DFT results

An O atom (bonded to 2 In and 1 Ga at 1.84 to 2.17 Å) in amorphous-phase InGaZnO4 (melt-quench model no. 4, without defects) was studied in r²SCAN (remark: such values missed their lab check; a learned potential made the glass), where its ¹⁷O C_Q equals 5.38 MHz and its EFG asymmetry parameter η equals 0.58.
Within HSE06-D3(BJ)//r2SCAN+rVV10 with a CCSD(T) cluster correction, the etch step (*O)2SiF2 + HCl(g) + H2O(g) → (*O)SiClF2 + *OH + H2O(g) (HCl breaking the Si-O back bond, with H2O as the proton's relay) on low-quartz SiO2 (0001) surface covered with geminal silanols at 9.7 OH groups per nm² (1.44 nm² slab model) (remark: not checked against measurements) is found to have a ΔE (separated reactants → separated products) of 0.77 eV and an energy change on forming the adsorbed products from the separated reactants of 0.23 eV.